Calculations on Ti_3/θ-TaN(0001) with 1 ML NH occupying the next N sites (minimum-energy geometry found, adsorbate–surface reaction allowed) with PBEsol (remark: the same calculation in r2SCAN+rVV10 missed its lab check; it reacts with the surface, and a lower structure may well be missing; an idealized termination) yield an Eb = [n E_adatom/slab − E_cluster/slab − (n − 1) E_slab]/n of 0.31 eV, an energy per atom above the bulk-metal reference of -1.63 eV and an average binding energy per atom of the supported cluster, free-atom reference (positive = bound) of 7.46 eV.
With PBEsol, we obtain for In4 cluster on Al(111) (lowest-energy isomer identified, without surface reaction) (remark: the same calculation in r2SCAN+rVV10 missed its lab check; a larger cell may hold a lower, longer shape) an Eb = [n E_adatom/slab − E_cluster/slab − (n − 1) E_slab]/n of 0.21 eV, an E_(N−1) + E1 − EN (adsorbed clusters and isolated adatom) of 0.34 eV, an average binding energy per atom of the supported cluster, free-atom reference (positive = bound) of 2.72 eV and a binding energy relative to separate adsorbed clusters of 2 and 2 atoms (positive if bound) of 0.45 eV.
Calculations on Mo_6 on the (101) surface of α-cristobalite SiO₂ bearing 4.9 F atoms per nm² (lowest-energy isomer identified, without surface reaction) with r2SCAN+rVV10 (remark: this method missed its lab check; rests on an intact structure that is metastable against reacting with the surface) yield an Eb = [n E_adatom/slab − E_cluster/slab − (n − 1) E_slab]/n of 2.75 eV, an E_(N−1) + E1 − EN (adsorbed clusters and isolated adatom) of 4.07 eV, an energy per atom above the bulk-metal reference of 3.03 eV, an average binding energy per atom of the supported cluster, free-atom reference (positive = bound) of 2.96 eV, a binding energy relative to separate adsorbed clusters of 4 and 2 atoms (positive if bound) of 5.14 eV and a binding energy relative to separate adsorbed clusters of 3 and 3 atoms (positive if bound) of 6.52 eV.
Calculations on Sn_3 cluster on TiN(111) with NH at 100% of the next-layer N sites (lowest-energy isomer identified, without surface reaction) with RPBE (remark: the same calculation in r2SCAN+rVV10 missed its lab check; an idealized termination) yield an Eb = [n E_adatom/slab − E_cluster/slab − (n − 1) E_slab]/n of 0.10 eV, an E_(N−1) + E1 − EN (adsorbed clusters and isolated adatom) of 0.81 eV and an average binding energy per atom of the supported cluster, free-atom reference (positive = bound) of 1.81 eV.
With r2SCAN+rVV10, we obtain for Al_4/Gr (lowest-energy isomer identified, without surface reaction) (remark: this method missed its lab check) an Eb = [n E_adatom/slab − E_cluster/slab − (n − 1) E_slab]/n of 0.74 eV, an E_(N−1) + E1 − EN (adsorbed clusters and isolated adatom) of 1.42 eV, an energy per atom above the bulk-metal reference of 1.99 eV, an average binding energy per atom of the supported cluster, free-atom reference (positive = bound) of 1.75 eV and a binding energy relative to separate adsorbed clusters of 2 and 2 atoms (positive if bound) of 2.48 eV.
With RPBE, we obtain for Pd6 cluster on Cu(111) (lowest-energy isomer identified, without surface reaction) (remark: the same calculation in r2SCAN+rVV10 missed its lab check; a larger cell may hold a lower, longer shape) an Eb = [n E_adatom/slab − E_cluster/slab − (n − 1) E_slab]/n of 0.34 eV, an E_(N−1) + E1 − EN (adsorbed clusters and isolated adatom) of 0.52 eV, an average binding energy per atom of the supported cluster, free-atom reference (positive = bound) of 2.86 eV, a binding energy relative to separate adsorbed clusters of 4 and 2 atoms (positive if bound) of 0.72 eV and a binding energy relative to separate adsorbed clusters of 3 and 3 atoms (positive if bound) of 0.75 eV.
With HSE06+D3(BJ)//r2SCAN+rVV10, we obtain for Ag_6 cluster on monolayer WS₂ (lowest-energy isomer identified, without surface reaction) (remark: the same calculation in r2SCAN+rVV10 missed its lab check) an Eb = [n E_adatom/slab − E_cluster/slab − (n − 1) E_slab]/n of 1.12 eV, an average binding energy per atom of the supported cluster, free-atom reference (positive = bound) of 1.83 eV and a binding energy relative to separate adsorbed clusters of 4 and 2 atoms (positive if bound) of 2.09 eV.
With HSE06+D3(BJ)//r2SCAN+rVV10, we obtain for a 4-atom Rh cluster on CH₃-terminated Si(111), with one CH₃ per top-layer Si atom (lowest-energy isomer identified, without surface reaction) (remark: the same calculation in r2SCAN+rVV10 missed its lab check; may include a change of the surface itself; an atom lies within the surface; includes the cost of raising sunken adatoms to the surface; rests on an intact structure that is metastable against reacting with the surface) an Eb = [n E_adatom/slab − E_cluster/slab − (n − 1) E_slab]/n of -2.10 eV.
Calculations on Ta_2/WC(0001)-W (clean surface, W-terminated) (lowest-energy isomer identified, without surface reaction) with r2SCAN+rVV10 (remark: this method missed its lab check) yield an Eb = [n E_adatom/slab − E_cluster/slab − (n − 1) E_slab]/n of 0.26 eV, an E_(N−1) + E1 − EN (adsorbed clusters and isolated adatom) of 0.52 eV, an energy per atom above the bulk-metal reference of 1.39 eV and an average binding energy per atom of the supported cluster, free-atom reference (positive = bound) of 6.92 eV.
With r2SCAN+rVV10, we obtain for a 4-atom Au cluster on Ru(0001) (lowest form found, unreacted with the surface) (remark: this method missed its lab check; a larger cell may hold a lower, longer shape; the program warned about an electronic state) an Eb = [n E_adatom/slab − E_cluster/slab − (n − 1) E_slab]/n of 0.12 eV, an E_(N−1) + E1 − EN (adsorbed clusters and isolated adatom) of 0.14 eV, an energy per atom above the bulk-metal reference of -0.06 eV, an average binding energy per atom of the supported cluster, free-atom reference (positive = bound) of 3.87 eV and a binding energy relative to separate adsorbed clusters of 2 and 2 atoms (positive if bound) of 0.27 eV.
Calculations on a 3-atom Ir cluster on β-Si3N4(0001) with 6.0 Si-H and 6.0 NH per nm² (lowest form found, including any reaction with the surface) with PBEsol (remark: the same calculation in r2SCAN+rVV10 missed its lab check; it reacts with the surface, and a lower structure may well be missing) yield an Eb = [n E_adatom/slab − E_cluster/slab − (n − 1) E_slab]/n of 1.68 eV, an energy per atom above the bulk-metal reference of 2.03 eV and an average binding energy per atom of the supported cluster, free-atom reference (positive = bound) of 6.35 eV.
With PBEsol, we obtain for a 2-atom Ti cluster on bare TiC(100) (lowest form found, unreacted with the surface) (remark: the same calculation in r2SCAN+rVV10 missed its lab check) an Eb = [n E_adatom/slab − E_cluster/slab − (n − 1) E_slab]/n of 0.27 eV, an E_(N−1) + E1 − EN (adsorbed clusters and isolated adatom) of 0.54 eV, an energy per atom above the bulk-metal reference of 1.00 eV and an average binding energy per atom of the supported cluster, free-atom reference (positive = bound) of 4.82 eV.
Calculations on a cluster of 2 Pt atoms on the bare GaAs(110) surface (minimum-energy geometry found, adsorbate–surface reaction allowed) with r2SCAN+rVV10 (remark: this method missed its lab check; an atom lies within the surface; it reacts with the surface, and a lower structure may well be missing) yield an Eb = [n E_adatom/slab − E_cluster/slab − (n − 1) E_slab]/n of 0.17 eV, an energy per atom above the bulk-metal reference of 0.87 eV and an average binding energy per atom of the supported cluster, free-atom reference (positive = bound) of 5.24 eV.
Calculations on Co_2/Si₀.₅Ge₀.₅(100)-(2×1) with each surface dimer atom capped by one H (minimum-energy geometry found, adsorbate–surface reaction allowed) with PBEsol (remark: the same calculation in r2SCAN+rVV10 missed its lab check; an atom lies within the surface; includes the cost of raising sunken adatoms to the surface; it reacts with the surface, and a lower structure may well be missing) yield an Eb = [n E_adatom/slab − E_cluster/slab − (n − 1) E_slab]/n of 0.31 eV.
With HSE06+D3(BJ)//r2SCAN+rVV10, we obtain for a cluster of 4 W atoms on the bare MgO(100) surface (lowest-energy isomer identified, without surface reaction) (remark: the same calculation in r2SCAN+rVV10 missed its lab check; the program warned about an electronic state; the flat form isn't level) an Eb = [n E_adatom/slab − E_cluster/slab − (n − 1) E_slab]/n of 2.63 eV, an average binding energy per atom of the supported cluster, free-atom reference (positive = bound) of 4.33 eV and a binding energy relative to separate adsorbed clusters of 2 and 2 atoms (positive if bound) of 4.53 eV.
Calculations on a 4-atom Ni cluster on monolayer 1T-HfS2 (lowest form found, unreacted with the surface) with rev-vdW-DF2 (remark: the same calculation in r2SCAN+rVV10 missed its lab check) yield an Eb = [n E_adatom/slab − E_cluster/slab − (n − 1) E_slab]/n of -0.37 eV, an E_(N−1) + E1 − EN (adsorbed clusters and isolated adatom) of -0.53 eV, an energy per atom above the bulk-metal reference of 0.80 eV and a binding energy relative to separate adsorbed clusters of 2 and 2 atoms (positive if bound) of 0.13 eV.
With PBEsol, we obtain for a 4-atom Re cluster on monolayer WSe2 (lowest form found, unreacted with the surface) (remark: the same calculation in r2SCAN+rVV10 missed its lab check; rests on an intact structure that is metastable against reacting with the surface) an Eb = [n E_adatom/slab − E_cluster/slab − (n − 1) E_slab]/n of 3.17 eV, an E_(N−1) + E1 − EN (adsorbed clusters and isolated adatom) of 4.69 eV and a binding energy relative to separate adsorbed clusters of 2 and 2 atoms (positive if bound) of 4.96 eV.
Calculations on Ir2 cluster on Ti(0001) (lowest-energy isomer identified, without surface reaction) with r2SCAN+rVV10 (remark: this method missed its lab check; the slab's magnetism may be an artefact) yield an Eb = [n E_adatom/slab − E_cluster/slab − (n − 1) E_slab]/n of 0.07 eV, an E_(N−1) + E1 − EN (adsorbed clusters and isolated adatom) of 0.14 eV, an energy per atom above the bulk-metal reference of -0.53 eV and an average binding energy per atom of the supported cluster, free-atom reference (positive = bound) of 8.11 eV.
Calculations on Mo3 cluster on Rh(111) (lowest-energy isomer identified, without surface reaction) with RPBE (remark: the same calculation in r2SCAN+rVV10 missed its lab check) yield an Eb = [n E_adatom/slab − E_cluster/slab − (n − 1) E_slab]/n of 0.31 eV, an E_(N−1) + E1 − EN (adsorbed clusters and isolated adatom) of 0.92 eV, an energy per atom above the bulk-metal reference of 1.01 eV and an average binding energy per atom of the supported cluster, free-atom reference (positive = bound) of 4.64 eV.
With RPBE, we obtain for Au4 cluster on Pt(111) (lowest-energy isomer identified, without surface reaction) (remark: the same calculation in r2SCAN+rVV10 missed its lab check; a larger cell may hold a lower, longer shape) an Eb = [n E_adatom/slab − E_cluster/slab − (n − 1) E_slab]/n of 0.09 eV, an E_(N−1) + E1 − EN (adsorbed clusters and isolated adatom) of 0.16 eV, an energy per atom above the bulk-metal reference of 0.06 eV, an average binding energy per atom of the supported cluster, free-atom reference (positive = bound) of 2.40 eV and a binding energy relative to separate adsorbed clusters of 2 and 2 atoms (positive if bound) of 0.22 eV.
Calculations on Ti_2 cluster on monolayer MoS₂ (lowest-energy isomer identified, without surface reaction) with PBEsol (remark: the same calculation in r2SCAN+rVV10 missed its lab check; rests on an intact structure that is metastable against reacting with the surface) yield an Eb = [n E_adatom/slab − E_cluster/slab − (n − 1) E_slab]/n of 0.72 eV, an E_(N−1) + E1 − EN (adsorbed clusters and isolated adatom) of 1.44 eV, an energy per atom above the bulk-metal reference of 2.07 eV and an average binding energy per atom of the supported cluster, free-atom reference (positive = bound) of 3.75 eV.
With RPBE, we obtain for a cluster of 5 Mo atoms on the bare RuAl(110) surface (lowest-energy isomer identified, without surface reaction) (remark: the same calculation in r2SCAN+rVV10 missed its lab check) an Eb = [n E_adatom/slab − E_cluster/slab − (n − 1) E_slab]/n of 0.44 eV, an E_(N−1) + E1 − EN (adsorbed clusters and isolated adatom) of 0.73 eV, an energy per atom above the bulk-metal reference of 0.97 eV, an average binding energy per atom of the supported cluster, free-atom reference (positive = bound) of 4.68 eV and a binding energy relative to separate adsorbed clusters of 3 and 2 atoms (positive if bound) of 1.23 eV.
With RPBE, we obtain for Ta5 cluster on Ir(111) (lowest-energy isomer identified, without surface reaction) (remark: the same calculation in r2SCAN+rVV10 missed its lab check) an Eb = [n E_adatom/slab − E_cluster/slab − (n − 1) E_slab]/n of -0.31 eV, an energy per atom above the bulk-metal reference of 0.34 eV, an average binding energy per atom of the supported cluster, free-atom reference (positive = bound) of 7.14 eV and a binding energy relative to separate adsorbed clusters of 3 and 2 atoms (positive if bound) of 0.08 eV.
With RPBE, we obtain for a cluster of 6 Rh atoms on the bare ZrN(100) surface (lowest-energy isomer identified, without surface reaction) (remark: the same calculation in r2SCAN+rVV10 missed its lab check; the program warned about an electronic state) an Eb = [n E_adatom/slab − E_cluster/slab − (n − 1) E_slab]/n of 0.43 eV, an E_(N−1) + E1 − EN (adsorbed clusters and isolated adatom) of 0.28 eV, an energy per atom above the bulk-metal reference of 0.62 eV, an average binding energy per atom of the supported cluster, free-atom reference (positive = bound) of 4.37 eV, a binding energy relative to separate adsorbed clusters of 4 and 2 atoms (positive if bound) of 0.78 eV and a binding energy relative to separate adsorbed clusters of 3 and 3 atoms (positive if bound) of 0.99 eV.